First-principles data

CuPt-ordered InGaSb2 [R3m] by r2SCAN -> volume per atom 32.1 Å³/atom
MnCl2 [C2/m], -1% biaxial strain in the (001) plane by LDA -> volume per atom 20.3 Å³/atom
TaSbO5 [P2/m, no. 10], (001)-plane biaxial strain: -2.4% by PBEsol -> hole effective mass mh* harmonically averaged over directions 1.565 m₀, E_strained − E_unstrained 21.48 meV/atom, average in-plane normal stress (+ tensile, − compressive) -11.42 GPa
Pd4SiGe3 [Pm, no. 6], at a pressure of 20 GPa by LDA -> density of states within about 0.2 eV of the Fermi energy 0.228 states/eV per atom